SevenNet-l3i5 (machine-learned potential) run on KO4Br (I4_1/a, no. 88) finished: G_VRH = 8.05 GPa, Young's modulus (Voigt–Reuss–Hill average) = 20.70 GPa, elastic constant C11 = 29.51 GPa, elastic constant C12 = 12.96 GPa, elastic constant C13 = 10.40 GPa, elastic constant C33 = 21.13 GPa
SevenNet-0 (machine-learned potential) run on Cd3F2Br2Cl2 (Fmmm, no. 69) finished: G_VRH = 9.39 GPa, Young's modulus (Voigt–Reuss–Hill average) = 25.32 GPa, max. Γ phonon freq. (computed cell) = 427.9 cm⁻¹
PET-MAD-S 1.6 (machine-learned potential) run on Na3Sb (Immm, no. 71) finished: G_VRH = 12.48 GPa, Young's modulus (Voigt–Reuss–Hill average) = 31.44 GPa, Voigt-Reuss-Hill Poisson ratio ν_VRH = 0.260, polycrystalline longitudinal sound velocity = 3.535 km s⁻¹, polycrystalline transverse sound velocity = 2.014 km s⁻¹, Θ_D (elastic) = 225.7 K
PET-OMat-S (machine-learned potential) run on Zr2TiNiSi4 (Pm, no. 6) finished: G_VRH = 62.62 GPa, Young's modulus (Voigt–Reuss–Hill average) = 162.2 GPa, Voigt-Reuss-Hill Poisson ratio ν_VRH = 0.295
PET-OMat-S (machine-learned potential) run on Ni4GeSi3 (Pm, no. 6) finished: G_VRH = 58.48 GPa, Young's modulus (Voigt–Reuss–Hill average) = 155.9 GPa
MACE-MPA-0 (machine-learned potential) run on Ru3Ag (P4/mmm, no. 123) finished: G_VRH = 88.08 GPa, Young's modulus (Voigt–Reuss–Hill average) = 226.9 GPa, elastic constant C11 = 369.5 GPa, elastic constant C12 = 80.78 GPa, elastic constant C13 = 125.4 GPa, elastic constant C33 = 225.9 GPa
SevenNet-0 (machine-learned potential) run on Hf2TiC3 (Immm, no. 71) finished: G_VRH = 148.6 GPa, Young's modulus (Voigt–Reuss–Hill average) = 373.2 GPa, max. Γ phonon freq. (computed cell) = 615.3 cm⁻¹, mixing energy relative to TiC and HfC in the Fm-3m structure = 51.84 meV/atom, Voigt-Reuss-Hill Poisson ratio ν_VRH = 0.255, polycrystalline longitudinal sound velocity = 6.630 km s⁻¹
SevenNet-l3i5 (machine-learned potential) run on PtCoNi2Al4 (P4mm) finished: G_VRH = 42.80 GPa, Young's modulus (Voigt–Reuss–Hill average) = 118.5 GPa, max. Γ phonon freq. (computed cell) = 368.0 cm⁻¹, mixing energy relative to PtNi3Al4 and PtCo3Al4 in the P4/mmm structure = -0.038 meV/atom
r²SCAN run on SiGe3C4 (P-43m) finished: G_VRH = 168.4 GPa, Young's modulus (Voigt–Reuss–Hill average) = 396.1 GPa, mixing energy relative to SiC and GeC in the F-43m structure = 6.127 meV/atom, Voigt-Reuss-Hill Poisson ratio ν_VRH = 0.176, Vickers hardness predicted by an empirical model = 25.43 GPa, polycrystalline longitudinal sound velocity = 9.028 km s⁻¹
PET-OMAD-S (machine-learned potential) run on Cd3Hg3S3Te2Se (P31m, no. 157) finished: G_VRH = 13.41 GPa, Young's modulus (Voigt–Reuss–Hill average) = 36.86 GPa, max. Γ phonon freq. (computed cell) = 260.1 cm⁻¹, mixing energy relative to CdHgSTe and CdHgSSe in the P3m1 structure = -0.239 meV/atom, Voigt-Reuss-Hill Poisson ratio ν_VRH = 0.374, polycrystalline longitudinal sound velocity = 3.174 km s⁻¹
EAM (force field) run on Ta2Ag3W3 (R-3m) finished: G_VRH = 83.68 GPa, Young's modulus (Voigt–Reuss–Hill average) = 225.6 GPa, max. Γ phonon freq. (computed cell) = 220.2 cm⁻¹
PET-OMat-S+D3(BJ) (machine-learned potential) run on CsPbBrCl2 perovskite (P4/mmm, no. 123) finished: G_VRH = 9.48 GPa, Young's modulus (Voigt–Reuss–Hill average) = 24.96 GPa, max. Γ phonon freq. (computed cell) = 130.2 cm⁻¹
PBE run on Rb5Ca2As3 (I4/mmm, no. 139) (remark: doubtful) finished: G_VRH = 10.86 GPa, Young's modulus (Voigt–Reuss–Hill average) = 27.05 GPa, elastic constant C11 = 34.63 GPa, elastic constant C12 = 14.75 GPa, elastic constant C13 = 8.40 GPa, elastic constant C33 = 29.16 GPa
r²SCAN run on CsRbBr2 (P4/mmm, no. 123) finished: G_VRH = 9.35 GPa, Young's modulus (Voigt–Reuss–Hill average) = 23.53 GPa, elastic constant C11 = 33.61 GPa, elastic constant C12 = 7.13 GPa, elastic constant C13 = 7.55 GPa, elastic constant C33 = 34.21 GPa
PBE run on InGa5P6 (P3m1) finished: G_VRH = 45.73 GPa, Young's modulus (Voigt–Reuss–Hill average) = 113.3 GPa, elastic constant C11 = 137.4 GPa, elastic constant C12 = 44.82 GPa
PET-OMat-S (machine-learned potential) run on AgCuSn (I4/mmm) finished: G_VRH = 20.32 GPa, Young's modulus (Voigt–Reuss–Hill average) = 55.98 GPa, elastic constant C11 = 101.6 GPa, elastic constant C12 = 49.66 GPa, elastic constant C13 = 66.81 GPa, elastic constant C33 = 131.8 GPa
SevenNet-l3i5 (machine-learned potential) run on InGa2AlSb2As2 (Cm, no. 8) finished: G_VRH = 21.36 GPa, Young's modulus (Voigt–Reuss–Hill average) = 55.73 GPa, max. Γ phonon freq. (computed cell) = 305.1 cm⁻¹, mixing energy relative to InGa2AlSb4 and InGa2AlAs4 in the Cm structure = 6.837 meV/atom, Voigt-Reuss-Hill Poisson ratio ν_VRH = 0.304, Vickers hardness predicted by an empirical model = 3.226 GPa
SevenNet-l3i5 (machine-learned potential) run on Sb3As5 (R3m, no. 160) finished: G_VRH = 17.20 GPa, Young's modulus (Voigt–Reuss–Hill average) = 43.92 GPa, max. Γ phonon freq. (computed cell) = 204.8 cm⁻¹, mixing energy relative to Sb and As in the R-3m structure = -2.185 meV/atom
PET-MAD-S 1.6 (machine-learned potential) run on Ti3CN2 (P-3m1, no. 164) finished: G_VRH = 165.6 GPa, Young's modulus (Voigt–Reuss–Hill average) = 407.6 GPa, elastic constant C11 = 465.8 GPa, elastic constant C12 = 139.9 GPa, elastic constant C13 = 155.9 GPa, elastic constant C33 = 432.5 GPa
PET-OMat-S (machine-learned potential) run on WGeSi (I4mm) finished: G_VRH = 138.2 GPa, Young's modulus (Voigt–Reuss–Hill average) = 333.1 GPa, elastic constant C11 = 325.8 GPa, elastic constant C12 = 136.8 GPa, elastic constant C13 = 91.95 GPa, elastic constant C33 = 403.9 GPa
PET-MAD-S 1.6 (machine-learned potential) run on In2GaP2Sb (P3m1) finished: G_VRH = 27.22 GPa, Young's modulus (Voigt–Reuss–Hill average) = 70.29 GPa, elastic constant C11 = 89.60 GPa, elastic constant C12 = 35.47 GPa, elastic constant C13 = 35.02 GPa, elastic constant C33 = 118.0 GPa
MACE-MPA-0 (machine-learned potential) run on KInGa2 (Fm-3m, no. 225) finished: G_VRH = 5.43 GPa, Young's modulus (Voigt–Reuss–Hill average) = 15.19 GPa, elastic constant C11 = 38.73 GPa, elastic constant C12 = 17.76 GPa, elastic constant C44 = 3.38 GPa, max. Γ phonon freq. (computed cell) = 166.2 cm⁻¹
PET-MAD-S 1.6 (machine-learned potential) run on Ti2WSi6 (C2/m, no. 12) finished: G_VRH = 109.2 GPa, Young's modulus (Voigt–Reuss–Hill average) = 261.0 GPa, Voigt-Reuss-Hill Poisson ratio ν_VRH = 0.195, polycrystalline longitudinal sound velocity = 6.917 km s⁻¹, polycrystalline transverse sound velocity = 4.258 km s⁻¹, Θ_D (elastic) = 584.2 K
SevenNet-0 (machine-learned potential) run on AlIn2Ga9N12 (Cm, no. 8) finished: G_VRH = 81.11 GPa, Young's modulus (Voigt–Reuss–Hill average) = 210.1 GPa, max. Γ phonon freq. (computed cell) = 690.2 cm⁻¹, mixing energy relative to InGa3N4 and AlGa3N4 in the Cm structure = -4.589 meV/atom, Voigt-Reuss-Hill Poisson ratio ν_VRH = 0.295, Vickers hardness predicted by an empirical model = 12.25 GPa
LDA run on Ba2Se3S (Pc, no. 7) finished: G_VRH = 12.92 GPa, Young's modulus (Voigt–Reuss–Hill average) = 35.02 GPa, max. Γ phonon freq. (computed cell) = 315.9 cm⁻¹, mixing energy relative to BaSe2 and BaS2 in the C2/c structure = 11.21 meV/atom, Voigt-Reuss-Hill Poisson ratio ν_VRH = 0.355, polycrystalline longitudinal sound velocity = 3.383 km s⁻¹
PET-OMat-S (machine-learned potential) run on Ti4CS (I-4m2, no. 119) finished: G_VRH = 45.90 GPa, Young's modulus (Voigt–Reuss–Hill average) = 122.5 GPa, elastic constant C11 = 292.4 GPa, elastic constant C12 = 78.47 GPa, elastic constant C13 = 67.85 GPa, elastic constant C33 = 150.8 GPa
PBEsol run on Ag2InGaTe4 (I-4, no. 82) finished: G_VRH = 16.17 GPa, Young's modulus (Voigt–Reuss–Hill average) = 43.50 GPa, mixing energy relative to AgInTe2 and AgGaTe2 in the I-42d structure = 1.601 meV/atom, Voigt-Reuss-Hill Poisson ratio ν_VRH = 0.345, polycrystalline longitudinal sound velocity = 3.368 km s⁻¹, polycrystalline transverse sound velocity = 1.639 km s⁻¹
PET-OMat-S (machine-learned potential) run on Sn3PtSe8 (R-3m, no. 166) finished: G_VRH = 18.65 GPa, Young's modulus (Voigt–Reuss–Hill average) = 46.53 GPa, elastic constant C11 = 51.22 GPa, elastic constant C12 = 16.98 GPa, elastic constant C13 = 16.92 GPa, elastic constant C33 = 76.38 GPa
PET-OMat-S+D3(BJ) (machine-learned potential) run on BiSbSeTe2 (R3m, no. 160) finished: G_VRH = 22.04 GPa, Young's modulus (Voigt–Reuss–Hill average) = 56.62 GPa, elastic constant C11 = 82.02 GPa, elastic constant C12 = 25.85 GPa, elastic constant C13 = 33.03 GPa, elastic constant C33 = 52.43 GPa
PET-OMAD-S (machine-learned potential) run on Ta5SbAs3 (Cm) finished: G_VRH = 68.49 GPa, Young's modulus (Voigt–Reuss–Hill average) = 172.8 GPa, max. Γ phonon freq. (computed cell) = 258.6 cm⁻¹, mixing energy relative to Ta5As4 and Ta5Sb4 in the I4/m structure = -2.170 meV/atom, Voigt-Reuss-Hill Poisson ratio ν_VRH = 0.262, polycrystalline longitudinal sound velocity = 4.142 km s⁻¹
PET-OMat-S (machine-learned potential) run on Sc2AlN3 (Immm, no. 71) finished: G_VRH = 146.5 GPa, Young's modulus (Voigt–Reuss–Hill average) = 356.3 GPa, Voigt-Reuss-Hill Poisson ratio ν_VRH = 0.216, polycrystalline longitudinal sound velocity = 9.877 km s⁻¹, polycrystalline transverse sound velocity = 5.942 km s⁻¹, Θ_D (elastic) = 890.6 K
PBE+D3(BJ) run on Zn2PBr (P3m1, no. 156) finished: G_VRH = 14.64 GPa, Young's modulus (Voigt–Reuss–Hill average) = 38.85 GPa, elastic constant C11 = 94.49 GPa, elastic constant C12 = 48.17 GPa, elastic constant C13 = 10.22 GPa, elastic constant C33 = 47.16 GPa